DFT results

* activated complex in the gas-phase protolytic reaction between GeH4 and CH3SH that yields GeH3SCH3 and H2, on the singlet surface: ωB97X-D3(BJ) length of the Ge-H bond being cleaved 1.87 angstrom, Mayer bond order for the Ge-H bond being cleaved 0.44, length of the H-S bond being cleaved 1.61 angstrom, Mayer bond order for the H-S bond being cleaved 0.48, length of the developing germanium–sulfur bond 2.55 angstrom, Mayer bond order of the forming Ge-S bond 0.59
* protonolysis reaction GeH3OH(g) + H2O(g) → GeH2(OH)2(g) + H2(g): ωB97X-D3(BJ) length of the first reactant's germanium–hydrogen bond undergoing reaction 1.54 angstrom, MBO(Ge–H) for the reacting bond in the first reactant 0.94, Hirshfeld partial charge on the Ge atom of the first reactant 0.38 e, R_H–O (reacting bond in reactant 2) 0.96 angstrom, H–O Mayer bond order in the second reactant (reacting bond) 1.00
* activated complex through which GeH2(CH2CH3)2 and Zn(C2H5)2 exchange ligands in the gas phase to form GeH(CH2CH3)3 and ZnH(C2H5), on the singlet surface: ωB97X-D3(BJ) length of the Ge-H bond being cleaved 1.91 angstrom, Mayer bond order for the Ge-H bond being cleaved 0.27, length of the Zn-C bond being cleaved 2.14 angstrom, Mayer bond order for the Zn-C bond being cleaved 0.55, length of the developing germanium–carbon bond 2.43 angstrom, Mayer bond order of the forming Ge-C bond 0.43